DFT results

r²SCAN+SOC run on MgTl2SiTe4 [I-42m] (remark: doubtful: it includes the strain energy of another functional's geometry) finished: formation energy = -0.45 eV per atom
HSEsol run on MgCdCoAs₂O₈ [P1] finished: largest spin moment on one atom = 2.724 μB
PET-MAD-S 1.6 (machine-learned potential) run on CsNa2H2F [Immm], (010) surface, 6.9 Å film finished: surface energy = 0.29 J/m²
GGA-PBEsol run on AgCu₃Al₆ [P3m1], point defect Zn_Cu (site 1 of 3), 1/12 substitution finished: density of states within about 0.4 eV of the Fermi level = 0.298 states/eV per atom
GGA-PBEsol run on TiNbWRu [Pmmm], point defect Nb_Ru×, pure-element reservoirs, 32-atom supercell finished: formation energy = 1.20 eV
r²SCAN run on Ga₆Al₂N₃As₅ [P1], point defect Asᵢ×, 32-atom simulation cell finished: largest shift of a host atom = 1.171 Å
GGA-PBEsol run on MgZn₅S₂Se₄ [Cm], point defect V_Zn× (site 1 of 5), pure-element reservoirs, 24-atom supercell (remark: doubtful) finished: formation energy = 3.43 eV
PET-OMAD-S (machine-learned potential) run on BaSrCd2Hg2 [Imm2] finished: transverse speed of sound in a polycrystal = 1.320 km/s, elastic Debye temperature = 145.7 K
HSE12s run on SrNiF4, (010) film, about 7 Å thick (on the ordered crystal's own axes), with H for the outermost F finished: ionization energy = 6.85 eV
HSE run on AuCuF₆ (112̄0) [R3̄], slab thickness = 10.6 Å (remark: doubtful) finished: ionization energy = 9.56 eV
HSE run on InAl₃P₂Sb₂ [P3m1], point defect V_Al× (next to 4 Sb), pure-element reservoirs, 32-atom supercell (remark: doubtful: it includes the strain energy of another functional's geometry) finished: formation energy = 2.91 eV
r²SCAN run on Cs₂Pb₂STe₂ [C2/m], point defect V_Pb×, pure-element reservoirs, 28-atom supercell finished: formation energy = 1.13 eV
PBEsol+DMFT run on L10 CoPt [P4/mmm], Ir substituting for Pt, 25% Ir finished: largest lasting moment of a d shell in the paramagnet = 0.910 μB, largest instantaneous moment of a d shell = 1.684 μB
GGA-PBEsol run on Sc₂C [P3̄m1], point defect Pt_Sc, 1/18 substitution finished: density of states within about 0.4 eV of the Fermi level = 0.715 states/eV per atom
r²SCAN run on Zr₃Pd₄Sb₄ [P1], point defect V_Pd× (site 3 of 4), 33-atom simulation cell finished: density of states within about 0.4 eV of the Fermi level = 0.328 states/eV per atom
HSE run on Ba₇Sb₄O [C2/m] finished: volume = 42.9 Å³ per atom
GGA-PBEsol run on BaCaZn [C2/m] finished: density of states within about 0.2 eV of the Fermi level = 1.225 states/eV per atom
HSE06+D3(BJ) run on Sn₃Pt₂S₁₀ [C2/m], isolated sheet, 2-layer stack finished: ionization energy = 6.88 eV
r²SCAN+SOC run on Ti₃WMo₂B₄ [Amm2], point defect V_Mo×, 30-atom simulation cell finished: density of states within about 0.4 eV of the Fermi level = 0.435 states/eV per atom
HSE run on AuSnInSe₃ (110) [Cmcm], slab thickness = 11.5 Å finished: theoretical band gap = 1.00 eV
r²SCAN run on Pt2Ni3Al5 [P4/mmm] finished: lattice constant a = 2.950 Å, lattice constant c = 14.73 Å, density = 9.086 g/cm³, mean distance to the nearest neighbour = 2.523 Å, shortest distance between two atoms = 2.490 Å
r²SCAN+rVV10 run on Ba₂MgAl₂As₄ (010) [C2/m], slab thickness = 4.0 Å finished: surface energy = 0.67 J/m²
HSE run on CoMnS₃ [P2₁/m] finished: magnetic moment = 0.80 μB per atom
GGA-PBEsol run on RhPt₂Cu₈ [C2/m] finished: formation energy = -0.04 eV per atom